First-principles data

At the r²SCAN+rVV10 level, In2BiSe [I41/amd] (remark: metallic, and in good metals electrons carry most of the heat) shows a ratio of bulk to shear moduli (K/G) of 2.23, a compressional wave velocity of 3.36 km s⁻¹, a shear wave velocity of 1.78 km s⁻¹, an average acoustic velocity of 1.99 km s⁻¹, a θ_D of 197 K and a κ_min of 0.42 W/(m K).